## Rh-site S at the [1$\bar{1}$0] symmetric tilt Σ3 (111) grain boundary in CsCl-type RhAl, 1 solute atom per 0.61 nm²
RPBE results
remark: not checked against measurements; the solute relaxes over 1 Å off that site
E$_{seg}$,min (from a substitutional site in bulk RhAl, negative if bound): -1.39 eV